DFT results

Formula	Space group	System	Theory	Remark	Energy of formation [eV]
Sc3RuSi3	#62	neutral Sc vacancy defect, site 4c at 0.1 0.25 0.42, Sc-rich	r²SCAN	-	3.49
BiSb2Te3	P-3m1	neutral Te vacancy, site 2d at 1/3 2/3 0.06, Te-rich	r2SCAN+rVV10	-	1.63
HfGeO4	#88	neutral Ge vacancy defect, Ge-rich	r²SCAN	-	10.56
Ce6Mg23As	#225	neutral Mg vacancy defect, site 4a at 0 0 0, Mg-rich	r²SCAN	-	0.96
ordered BeGeAs1.5P0.5	#5	neutral Ge vacancy defect, Ge-rich	r²SCAN	ends as As on Ge's site beside a vacancy of As	2.28
beta-BiTaO4	-	neutral Bi vacancy defect, site 2i at 0.27 0.12 0.88, Bi-rich	r²SCAN	-	6.30
Fe2MnAl	#107	neutral Mn vacancy defect, Mn-rich	r²SCAN	-	1.38
RhZn13	#12	neutral Rh vacancy defect, Rh-rich	r²SCAN	-	2.56
TaGe2	P6222	neutral Ta vacancy, Ta-rich	r²SCAN	-	2.19
Hf2Si	#140	neutral Hf vacancy defect, Hf-rich	r²SCAN	-	4.75
Sc3Cu2Al	#123	neutral Al vacancy defect, Al-rich	r²SCAN	-	1.95
orthorhombic La2CuO4	-	neutral O vacancy defect, site 8e at 0.25 0.49 0.25, O-rich	r²SCAN	-	3.22
zeta-Mn2N	-	neutral Mn vacancy defect, Mn-rich	r²SCAN	-	1.28
Y3RuSi3	#12	neutral Ru vacancy defect, Ru-rich	r²SCAN	-	2.52
L12 FePt3	Pm-3m	neutral Fe vacancy, Fe-rich	r²SCAN	-	1.67
Y3ScO6	#206	neutral O vacancy defect, O-rich	r²SCAN	-	6.91
Y3Ag2Al7	#166	neutral Al vacancy defect, site 18h at 0.16 0.84 0.25, Al-rich	r²SCAN	ends as Ag on Al's site beside a vacancy of Ag	1.42
Ca3AsN	#62	neutral N vacancy defect, N-rich	r²SCAN	-	3.71
AuGa2	Fm-3m	neutral Au vacancy, Au-rich	r²SCAN	-	1.37
HfReSi	#189	neutral Hf vacancy defect, Hf-rich	r²SCAN	-	5.54
ZrCuSn2	P4/nmm	neutral Cu vacancy, Cu-rich	r²SCAN	-	0.40
TiVO4	#12	neutral O vacancy defect, site 4i at 0.13 0 0.51, O-rich	r2SCAN+U	-	3.99
Heusler Ru2CrSn	-	neutral Cr vacancy defect, Cr-rich	r²SCAN	ends as Ru on Cr's site beside a vacancy of Ru	2.38
Ti7TaC8	#225	neutral Ti vacancy defect, site 24d at 0 0.25 0.25, Ti-rich	r²SCAN	-	6.83